Ba2MgRuO6 in Fm-3m, Mn substituting for Ru, 1 in 4 by r²SCAN (remark: not the ground state) -> lattice parameter a 8.031 Å, ⟨d_NN⟩ (dopant site, 6-fold coordination) 1.927 Å, relative change in volume per atom -0.898 %
ScZn₂ in P6̄2m, W on the Sc site, on 1 of 9 sublattice sites by r²SCAN -> lattice parameter a 7.097 Å, lattice parameter c 3.408 Å, ⟨d_NN⟩ (dopant site, 11-fold coordination) 2.796 Å, relative change in volume per atom -2.619 %
La₂AuGe in P4/mmm by PBEsol -> lattice parameter a 3.643 Å, lattice parameter c 7.645 Å
ZrTi₃Ge₃Si₅ in P2 by r²SCAN -> lattice parameter a 4.940 Å, b 8.519 Å, lattice parameter c 5.020 Å